{"compound": "Ti2HfZrO8", "space_group": "P-1", "system": "(001) biaxial strain, ε = -2%", "method": "PBE", "electron band mass [m0]": 0.96}
{"compound": "Zn3Mg2Se5", "space_group": "R3m", "method": "LDA", "electron band mass [m0]": 0.11}
{"compound": "V2MgO6", "space_group": "C2/m", "system": "-0.8% [100] uniaxial strain", "method": "PBEsol", "remark": "doubtful", "electron band mass [m0]": 2.78}
{"compound": "24R-SiC", "space_group": "R3m", "experimental value": "SiC (α, P63mc): electron mass 0.6 m_e (averaged effective mass)", "method": "PBEsol", "electron band mass [m0]": 0.45}